First-principles data

[r²SCAN+rVV10] bare W(110), reaction Hf(NMe2)4 → C8H23HfN4* + H* (by C-H scission; Hf(NMe2)4 = tetrakis(dimethylamido)hafnium) at a full inhibitor layer of 2,2,6,6-tetramethyl-3,5-heptanedione (enol) (bound by Hthd → C11H19O2* + ½ H2; 1.3 per nm²), 1.48 nm² cell: q_Bader of the reacting W atom at the transition state = 0.15 e, q_Bader of the reacting C atom at the transition state = 0.47 e, q_Bader of the reacting H atom at the transition state = -0.33 e
[r²SCAN+rVV10] a-WO3 surface (4.1 OH nm⁻²) representing the native oxide of tungsten, reaction HfCpCl3 → Hf(C5H5)Cl2* + Cl* (HfCpCl3 = trichloro(cyclopentadienyl)hafnium), in-plane cell area 1.46 nm² (remark: one patch of a glass that a learned potential made): q_Bader of the reacting W atom at the transition state = 3.10 e, q_Bader of the reacting O atom at the transition state = -1.12 e, q_Bader of the reacting Hf atom at the transition state = 2.41 e, q_Bader of the reacting Cl atom at the transition state = -0.60 e
[r²SCAN+rVV10] hydroxylated α-cristobalite SiO2(101) with 4.9 single silanols per nm², reaction O-WF5* + BEt3 → O-WEtF4* + BEt2F (ligand swap with a co-reactant; following O-H* + WF6 → O-WF5* + HF; the grafted W is bonded to one O of the surface), in-plane supercell area 1.63 nm²: Bader charge of reacting W (TS) = 3.31 e, Bader charge of reacting F (TS) = -0.75 e, Bader charge of reacting B (TS) = 2.04 e, Bader charge of reacting C (TS) = -0.62 e
[r²SCAN+rVV10] Co(0001) (clean surface), reaction WCl5 → WCl4* + Cl*, in-plane cell area 0.84 nm²: q_Bader of the reacting W atom at the transition state = 1.57 e, q_Bader of the reacting Cl atom at the transition state = -0.57 e